First-principles data

Q: What does DFT-PBEsol give for Be2C [Fm-3m] (+3% biaxial strain in the (001) plane, other dimensions held)?
A: The mean NN distance is 1.906 Å, the shortest center-to-vertex distance in the Be coordination polyhedron is 1.906 Å and the maximum distance from Be to its first-shell neighbors is 1.906 Å.

Task: estimate the DFT-PBEsol result for AuCu3-type In₃Sc (on the lattice of YIn3).
Answer: mean NN distance 3.228 Å and average nearest-neighbor distance at the 12-coordinate Sc site 3.228 Å

Task: estimate the DFT-PBEsol result for Ta₂NbCN₂ [P-6m2] (on the lattice of NbW2CN2).
Answer: mean NN distance 2.183 Å and average nearest-neighbor distance at the 6-coordinate Ta site 2.199 Å

Task: estimate the DFT-PBEsol result for lithium hexafluoroarsenate (LiAsF₆) [R-3] (on the lattice of LiPF6).
Answer: mean NN distance 1.784 Å and average nearest-neighbor distance at the 6-coordinate As site 1.755 Å

Q: What does DFT-PBEsol give for cubic BaF2 [Fm-3m] (+2.4% uniaxial strain along [001], other dimensions held)?
A: The mean NN distance is 2.690 Å, the shortest center-to-vertex distance in the F coordination polyhedron is 2.690 Å and the maximum distance from F to its first-shell neighbors is 2.690 Å.

Task: estimate the DFT-PBEsol result for yttrium diboride (YB₂) [P6/mmm] (on the lattice of LuB2).
Answer: mean NN distance 2.103 Å and average nearest-neighbor distance at the 12-coordinate Y site 2.601 Å

Task: estimate the DFT-PBEsol result for Ta₃W [P4/mmm] (on the lattice of WMo3).
Answer: mean NN distance 2.705 Å and average nearest-neighbor distance at the 8-coordinate Ta site 2.723 Å

Task: estimate the DFT-PBEsol result for D022 Ga₃Ta (on the lattice of TaAl3).
Answer: mean NN distance 2.708 Å and average nearest-neighbor distance at the 12-coordinate Ga site 2.811 Å

Q: What does DFT-PBEsol give for palladium (Pd) [Fm-3m] (+2.25% biaxial strain in the (001) plane, other dimensions held)?
A: The mean NN distance is 2.771 Å, the shortest center-to-vertex distance in the Pd coordination polyhedron is 2.771 Å and the maximum distance from Pd to its first-shell neighbors is 2.802 Å.

Task: estimate the DFT-PBEsol result for PdVSi [P4/nmm] (on the lattice of TiPdSi).
Answer: mean NN distance 2.556 Å and average nearest-neighbor distance at the 9-coordinate V site 2.664 Å

Task: estimate the DFT-PBEsol result for dibarium nitride (Ba₂N) [R-3m] (+6.75% shear strain between [11-20] and [0001]).
Answer: mean NN distance 2.703 Å, shortest center-to-vertex distance in the N coordination polyhedron 2.703 Å and maximum distance from N to its first-shell neighbors 2.707 Å

Q: What does DFT-PBEsol give for defect chalcopyrite ZnGa2S4 [I-4] (on the lattice of CdGa2S4)?
A: The mean NN distance is 2.313 Å and the average nearest-neighbor distance at the 4-coordinate Zn site is 2.381 Å.

Q: What does DFT-r2SCAN give for GaSrGeH [P3m1] (remark: doubtful)?
A: The mean NN distance is 2.112 Å.

Q: What does DFT-PBEsol give for Al3NP2 [P3m1] (on the lattice of Ga3NP2)?
A: The mean NN distance is 2.139 Å and the mean first-shell distance ⟨R⟩ for the Al site is 2.216 Å.

Task: estimate the DFT-PBEsol result for fcc vanadium dihydride (-1.5% biaxial strain in the (001) plane, other dimensions held).
Answer: mean NN distance 1.785 Å, shortest center-to-vertex distance in the H coordination polyhedron 1.785 Å and maximum distance from H to its first-shell neighbors 1.785 Å

Q: What does DFT-PBEsol give for CuRhO2 [R-3m] (on the lattice of CuAlO2)?
A: The mean NN distance is 1.805 Å and the average nearest-neighbor distance at the 6-coordinate Rh site is 1.962 Å.